| crystal | symmetry | functional | effective mass of electrons [m0] |
|---|---|---|---|
| In$_{2}$ScAlN$_{4}$ | C2/m, no. 12 | SOGGA | 0.18 |